Calculated properties

At the r2SCAN+U level, TiFe2O4 (space group C2/c) shows a main component Vzz of the EFG tensor at Ti of -3.47 ×10²¹ V/m², an asymmetry parameter of the electric field gradient at Ti of 0.58, a magnitude of the Ti quadrupole coupling constant of 20.7 MHz and a highest Ti NQR frequency of 4.29 MHz.